Simulation summary

1. amorphous indium gallium zinc oxide with an atomic ratio of In:Ga:Zn = 5:1:3, In atom (bonded to 6 O; 3.61 Å from the defect) at interstitial H (charge +1; as a hydroxyl; nearest metals Zn at 2.6 Å, In at 2.6 Å, In at 2.7 Å, In at 2.7 Å and In at 2.8 Å): LAK on r²SCAN geometries (remark: such values missed their lab check, which had only other elements; a learned potential made the glass) quadrupole coupling constant C_Q of ¹¹⁵In 249 MHz